Simulation summary

crystal & theory & remark & per-path rate constant for hopping in the lowest-barrier direction at 25 °C [s⁻¹] & per-path rate constant for hopping in the lowest-barrier direction at 100 °C [s⁻¹] & per-path rate constant for hopping in the lowest-barrier direction at 250 °C [s⁻¹] & per-path rate constant for hopping in the lowest-barrier direction at 400 °C [s⁻¹] \\
\hline
isolated W adatom on 2 ML of pseudomorphic Pt on Ir(111) & transition-state theory on PBEsol with r2SCAN+rVV10's prefactor & not checked against measurements; the added element's arrangement is assumed & 1.8e+09 & 8.7e+09 & 5.1e+10 & 1.4e+11 \\
a single H adatom on Nb(110) & transition-state theory on RPBE with r2SCAN+rVV10's prefactor & the same calculation in r2SCAN+rVV10 missed its lab check on barriers & 9e+08 & 6.4e+09 & 6.2e+10 & 2.2e+11 \\
a single Co adatom on Ti(0001) under 1.5% of biaxial compression & transition-state theory on PBEsol & not checked against measurements; the program warned about an electronic state; functionals disagree on its spin & 5.5e+07 & 4.8e+08 & 5.8e+09 & 2.3e+10 \\
a single Co adatom on Al(111) with Ge in a quarter of its top layer & transition-state theory on PBEsol with r2SCAN+rVV10's prefactor & not checked against measurements; the adatom is metastable, as it's lower once it enters or rearranges the surface; functionals disagree on its spin; the added element's arrangement is assumed & 2e+07 & 2.5e+08 & 4.5e+09 & 2.3e+10 \\
a single Co adatom on Cu(100) with Ru in a quarter of its top layer & transition-state theory on RPBE with PBEsol's prefactor & not checked against measurements; a lower route may have been missed; the slab's magnetism may be an artefact; the added element's arrangement is assumed & 5e-05 & 0.13 & 990 & 140000 \\
P adatom on Pt(100) & transition-state theory on r2SCAN+rVV10 & this method missed its lab check on barriers & 2.9e-11 & 1.4e-06 & 0.29 & 260 \\